First-principles data

Crystal, Case, Theory, "d_min(Ag–C), q = -2 [Å]", "Δr(Ag) from the lattice site, q = -2 [Å]"
3C-SiC, substitutional Ag impurity at the Si site (Ag(Si)), HSE06, 2.14, 0.01